First-principles data

r2SCAN gives Nb$_3$Ir (space group Pm$\bar{3}$n) (biaxially strained by +1.2% in the (001) plane) (remark: doubtful: the k-mesh, or the interpolation on it, may be too coarse) a density of electronic states g(E) within roughly 0.2 eV on either side of the Fermi level of 0.569 states/eV per atom.

PBE predicts that Fe$_3$GaC (space group Pm$\bar{3}$m) has a density of electronic states g(E) within roughly 0.2 eV on either side of the Fermi level of 0.826 states/eV per atom, a spin polarisation in the vicinity of the Fermi level of -53.53 %, a Voigt–Reuss–Hill shear modulus of 95.48 GPa, a polycrystalline Young's modulus (Hill) of 250.2 GPa, a C11 of 429.4 GPa and a C12 of 114.7 GPa.

WC predicts that a freestanding sheet of MoReSe$_4$ (at the lattice parameters of MoReS$_4$) has a density of electronic states g(E) within roughly 0.2 eV on either side of the Fermi level of 0.396 states/eV per atom.

r2SCAN gives WMoN (space group I$\bar{4}$m2) a density of electronic states g(E) within roughly 0.2 eV on either side of the Fermi level of 0.590 states/eV per atom.

PBEsol predicts that ScNiZn (space group Cmcm) has a density of electronic states g(E) within roughly 0.2 eV on either side of the Fermi level of 0.603 states/eV per atom, a Voigt–Reuss–Hill shear modulus of 54.58 GPa, a polycrystalline Young's modulus (Hill) of 141.8 GPa, an isotropic Poisson ratio (VRH) of 0.299, a longitudinal sound speed in the polycrystalline material of 5.513 km s⁻¹ and a polycrystalline shear wave velocity of 2.953 km s⁻¹.

PBE predicts that Hf$_2$W$_3$N$_5$ (space group P$\bar{6}$m2) has a density of electronic states g(E) within roughly 0.2 eV on either side of the Fermi level of 0.431 states/eV per atom.

PBEsol predicts that D022 MoAl$_3$ (uniaxial strain ε = +1.6% along [110]) has a density of electronic states g(E) within roughly 0.2 eV on either side of the Fermi level of 0.794 states/eV per atom, a mean carrier speed at the Fermi energy of 2.885 10⁵ m/s, an energy relative to the unstrained structure of 3.317 meV per atom and a longitudinal stress in uniaxial tension (+) or compression (−) of 4.321 GPa.

PBEsol predicts that ZrPt$_3$Si$_3$Ge (space group Pm) has a density of electronic states g(E) within roughly 0.2 eV on either side of the Fermi level of 0.444 states/eV per atom.

r2SCAN+rVV10 predicts that GeSb$_2$Se$_2$Te$_2$ (space group R$\bar{3}$m) (biaxially strained by +3% in the (0001) plane) has a density of electronic states g(E) within roughly 0.2 eV on either side of the Fermi level of 0.194 states/eV per atom.

LAK predicts that Mg3SnO4 (space group Pm-3m) has a density of electronic states g(E) within roughly 0.2 eV on either side of the Fermi level of 0.051 states/eV per atom.

GFN1-xTB (tight binding) gives Si$_2$CGe (space group Cm) (biaxially strained by -1% in the (001) plane) a density of electronic states g(E) within roughly 0.2 eV on either side of the Fermi level of 0.346 states/eV per atom, an energy relative to the unstrained structure of 1.135 meV per atom and a mean in-plane stress (negative in compression) of -1.139 GPa.

PBEsol gives Ag$_3$AuCu$_2$Sn$_2$ (space group Amm2) a density of electronic states g(E) within roughly 0.2 eV on either side of the Fermi level of 0.270 states/eV per atom.

WC gives Ti$_2$NbTaSi$_4$ (space group Pmmm) (biaxially strained by -0.8% in the (010) plane) (remark: doubtful: the k-mesh, or the interpolation on it, may be too coarse) a density of electronic states g(E) within roughly 0.2 eV on either side of the Fermi level of 0.531 states/eV per atom.

PBEsol predicts that BaCaCd$_2$O$_4$ (space group P4/mmm) (at the lattice parameters of SrCaCd$_2$O$_4$) has a density of electronic states g(E) within roughly 0.2 eV on either side of the Fermi level of 0.111 states/eV per atom.

PBEsol predicts that PtSn$_2$ (space group Fm$\bar{3}$m) (at the lattice parameters of PtGa$_2$) has a density of electronic states g(E) within roughly 0.2 eV on either side of the Fermi level of 0.269 states/eV per atom, a mean carrier speed at the Fermi energy of 7.658 10⁵ m/s, a Voigt–Reuss–Hill shear modulus of 29.59 GPa, a polycrystalline Young's modulus (Hill) of 86.32 GPa, a C11 of 405.3 GPa and a C12 of 315.9 GPa.

PBE+D3(BJ) predicts that Hf$_2$SSe$_2$Te (space group P3m1) (biaxially strained by -1.2% in the (0001) plane) has a density of electronic states g(E) within roughly 0.2 eV on either side of the Fermi level of 0.218 states/eV per atom, an energy relative to the unstrained structure of 3.129 meV per atom and a mean in-plane stress (negative in compression) of -1.661 GPa.

PBEsol gives TiTaC$_2$ (space group P4/mmm) a density of electronic states g(E) within roughly 0.2 eV on either side of the Fermi level of 0.293 states/eV per atom and a mean carrier speed at the Fermi energy of 6.859 10⁵ m/s.

PBEsol gives SnGe (space group I$\bar{4}$m2) (uniaxial strain ε = +2.4% along [110]) a density of electronic states g(E) within roughly 0.2 eV on either side of the Fermi level of 0.441 states/eV per atom, a mean carrier speed at the Fermi energy of 12.55 10⁵ m/s and a longitudinal stress in uniaxial tension (+) or compression (−) of 2.406 GPa.

PBEsol gives Li$_2$IrIn (space group F$\bar{4}$3m) a density of electronic states g(E) within roughly 0.2 eV on either side of the Fermi level of 0.314 states/eV per atom and a mean carrier speed at the Fermi energy of 7.960 10⁵ m/s.

PBEsol predicts that SnGeP2 (space group I-42d) has a density of electronic states g(E) within roughly 0.2 eV on either side of the Fermi level of 0.321 states/eV per atom.

r2SCAN gives CsRb (space group P4/mmm) (biaxially strained by +1% in the (100) plane) a density of electronic states g(E) within roughly 0.2 eV on either side of the Fermi level of 0.887 states/eV per atom and a mean carrier speed at the Fermi energy of 5.059 10⁵ m/s.

r2SCAN predicts that WSiO4 (space group F-43m) (at 1.5 GPa) has a density of electronic states g(E) within roughly 0.2 eV on either side of the Fermi level of 0.850 states/eV per atom.

LDA gives MnFe$_7$ (space group P2/m) (biaxially strained by +1% in the (001) plane) a density of electronic states g(E) within roughly 0.2 eV on either side of the Fermi level of 1.101 states/eV per atom, a spin polarisation in the vicinity of the Fermi level of 42.66 % and a maximum local spin moment of 2.215 μB.

PBEsol predicts that W$_3$Ge$_2$Si$_4$ (space group Cm) (biaxially strained by +1.5% in the (001) plane) has a density of electronic states g(E) within roughly 0.2 eV on either side of the Fermi level of 0.153 states/eV per atom.

r2SCAN predicts that PdCuAl$_2$ (space group P$\bar{3}$m1) (at the lattice parameters of AuCuAl$_2$) has a density of electronic states g(E) within roughly 0.2 eV on either side of the Fermi level of 0.456 states/eV per atom and a mean carrier speed at the Fermi energy of 8.487 10⁵ m/s.

LDA gives Si$_5$C$_3$Ge$_2$ (space group Imm2) (6 GPa) a density of electronic states g(E) within roughly 0.2 eV on either side of the Fermi level of 0.185 states/eV per atom.

PBE predicts that CsRbFe$_4$As$_4$ (space group C2/m) (FM) has a density of electronic states g(E) within roughly 0.2 eV on either side of the Fermi level of 0.821 states/eV per atom, a spin polarisation in the vicinity of the Fermi level of -65.09 % and a maximum local spin moment of 0.885 μB.

LDA gives NbPF (space group P-6m2) (remark: doubtful) a density of electronic states g(E) within roughly 0.2 eV on either side of the Fermi level of 0.436 states/eV per atom.

RPBE gives Nb$_3$Mo$_2$N$_5$ (space group C2/m) a density of electronic states g(E) within roughly 0.2 eV on either side of the Fermi level of 0.496 states/eV per atom.

LDA predicts that AlBNP (space group P-6m2) has a density of electronic states g(E) within roughly 0.2 eV on either side of the Fermi level of 0.514 states/eV per atom and a mean carrier speed at the Fermi energy of 3.669 10⁵ m/s.

r2SCAN predicts that tungsten mononitride (space group P6$_3$mc) has a density of electronic states g(E) within roughly 0.2 eV on either side of the Fermi level of 0.677 states/eV per atom and a mean carrier speed at the Fermi energy of 3.710 10⁵ m/s.

rSCAN predicts that VN (space group P63/mmc) has a density of electronic states g(E) within roughly 0.2 eV on either side of the Fermi level of 0.495 states/eV per atom and a mean carrier speed at the Fermi energy of 2.662 10⁵ m/s.